Calculated properties

Formula & Symmetry & Case & Method & Result \\
\hline
Ca5PdAg4 & P4/mmm & -0.5% uniaxial strain along [100] & LDA & DOS within ~0.2 eV of E_F 0.586 states/eV per atom; strain energy E_s 0.057 meV atom⁻¹; uniaxial stress (tension positive) -0.293 GPa \\
NbNi4 intermetallic & R-3m, No. 166 & - & r²SCAN & DOS within ~0.2 eV of E_F 1.164 states/eV per atom; spin polarisation of the electronic states near the Fermi level -58.95 %; G_VRH 52.45 GPa; modulus of elasticity (Hill average) 144.0 GPa; C11 263.1 GPa; C12 177.9 GPa \\
WCu2Co intermetallic & R-3m, No. 166 & - & PBEsol & DOS within ~0.2 eV of E_F 0.846 states/eV per atom; mean magnitude of the group velocity on the Fermi surface 3.492 10⁵ m/s; spin polarisation of the electronic states near the Fermi level -36.23 %; maximum spin magnetic moment on a single atom 1.678 μB \\
K3RbPbP2 & R3m & - & AM05 & DOS within ~0.2 eV of E_F 1.044 states/eV per atom \\
MgTaRu2 intermetallic & Fm-3m, No. 225 & - & N12 & DOS within ~0.2 eV of E_F 0.755 states/eV per atom; mean magnitude of the group velocity on the Fermi surface 4.028 10⁵ m/s \\
Nb7Cu intermetallic & I4/mmm, No. 139 & - & LDA & DOS within ~0.2 eV of E_F 1.062 states/eV per atom \\
anti-CdI2-type dititanium oxide & - & +6.75% [0001]/[1-100] shear strain & LDA & DOS within ~0.2 eV of E_F 0.396 states/eV per atom; mean magnitude of the group velocity on the Fermi surface 3.569 10⁵ m/s; strain energy E_s 15.21 meV atom⁻¹; tangential stress 4.852 GPa \\
HfTiCoIn intermetallic & P4mm, No. 99 & +2% [110] uniaxial strain & r²SCAN & DOS within ~0.2 eV of E_F 0.799 states/eV per atom; mean magnitude of the group velocity on the Fermi surface 2.457 10⁵ m/s; spin polarisation of the electronic states near the Fermi level 17.81 %; maximum spin magnetic moment on a single atom 1.316 μB \\
TaRuCoAl intermetallic & Pmmm, No. 47 & - & PBEsol & DOS within ~0.2 eV of E_F 0.608 states/eV per atom; mean magnitude of the group velocity on the Fermi surface 3.297 10⁵ m/s; spin polarisation of the electronic states near the Fermi level 38.66 %; G_VRH 93.44 GPa; modulus of elasticity (Hill average) 246.8 GPa; maximum spin magnetic moment on a single atom 0.624 μB \\
Ta4RhFe3 & P4/mmm & +2.25% shear strain between [100] and [001] & r²SCAN & DOS within ~0.2 eV of E_F 0.788 states/eV per atom; spin polarisation of the electronic states near the Fermi level 37.96 %; maximum spin magnetic moment on a single atom 1.920 μB; strain energy E_s 1.723 meV atom⁻¹; tangential stress 1.576 GPa \\
PdNi3Au3In3 & P3m1 & -0.8% biaxial strain in the (0001) plane & r²SCAN & DOS within ~0.2 eV of E_F 0.487 states/eV per atom; strain energy E_s 1.607 meV atom⁻¹; ⟨σ_∥⟩ (tension positive) -1.829 GPa \\
V6WRu & P4/mmm & - & r²SCAN & DOS within ~0.2 eV of E_F 0.981 states/eV per atom \\
magnesium indium sulfide (MgIn2S3) & P-3m1, No. 164 & - & TM & DOS within ~0.2 eV of E_F 0.381 states/eV per atom \\
scandium nickel boride (Sc2Ni6B) & Fm-3m, No. 225 & +2.4% [110] uniaxial strain & PBEsol & DOS within ~0.2 eV of E_F 0.603 states/eV per atom; strain energy E_s -0.595 meV atom⁻¹; uniaxial stress (tension positive) 0.710 GPa \\
Ru9Al & P-6m2 & -0.5% biaxial strain in the (11-20) plane & PBEsol & DOS within ~0.2 eV of E_F 0.768 states/eV per atom; strain energy E_s 1.415 meV atom⁻¹; ⟨σ_∥⟩ (tension positive) -3.281 GPa \\
V5Mn4Cu intermetallic & P4/mmm, No. 123 & - & PBEsol & DOS within ~0.2 eV of E_F 0.571 states/eV per atom \\